DFT results

Ge9O16 (#1)
functional: r²SCAN
ΔHf: -1.71 eV per atom

Ra2As (#164)
functional: r2SCAN+rVV10
calculated density: 5.11 g/cm3
formation energy with respect to competing phases: 61 meV per atom
cohesive energy Ec: 3.07 eV per atom
density of states at the Fermi energy: 0.47 per eV per atom

CuZn3AlSe2S3 (#21), arsenic-on-selenium substitution
functional: the study of a defect (r2SCAN, against HSE06's band edges, with one trapped carrier's self-interaction removed)
mid-gap defect formation energy in the most favourable chemical-potential limit: 0.54 eV

GdBiO3 (#40)
functional: r²SCAN
calculated density: 7.56 g/cm3
formation energy with respect to competing phases: 53 meV per atom
cohesive energy Ec: 5.45 eV per atom

Ni2Te (#160)
functional: r²SCAN
calculated density: 8.04 g/cm3
formation energy with respect to competing phases: 86 meV per atom
cohesive energy Ec: 3.91 eV per atom
density of states at the Fermi energy: 0.89 per eV per atom

Na2Ti4Nb4VN11 (#166)
functional: r²SCAN
ΔHf: -1.44 eV per atom

Fe9Si13O29(OH)9N (P1)
functional: r2SCAN+U+rVV10
energy of exfoliation: 7.8 meV/Å²
exfoliation energy E_exf (dispersion term omitted): 1.7 meV/Å²

Ca3(AsO4)2 (#166)
functional: HSE06
computed band-gap energy: 6.14 eV

ThCoGa (#12)
functional: r²SCAN
calculated density: 10.39 g/cm3
cohesive energy Ec: 4.97 eV per atom
density of states at the Fermi energy: 0.456 per eV per atom

Zr3Be2PbSi2Bi (#156)
functional: r²SCAN
calculated density: 7.41 g/cm3
cohesive energy Ec: 4.89 eV per atom
density of states at the Fermi energy: 0.346 per eV per atom

KSc3O5 (#187)
functional: r²SCAN
magnetization M: 0.00 μ_B/atom

Y3CBi (#65)
functional: r²SCAN
computed band-gap energy: 0.00 eV

InVO2F4 (#11)
functional: r2SCAN+rVV10
magnetization M: 0.00 μ_B/atom

YOs3Be2Al6 (#191)
functional: r²SCAN
shear modulus: 105 GPa
Young's modulus of elasticity: 259 GPa

LiZn2PSe (R3m)
functional: DD-RSH-CAM with spin-orbit coupling
computed smallest vertical gap relative to the band gap Eg, both from DD-RSH-CAM: 0.00 eV

KBa5BiZn3Ge5O19(O2) (P21)
functional: r²SCAN
average volume per atom: 16.6 Å3/atom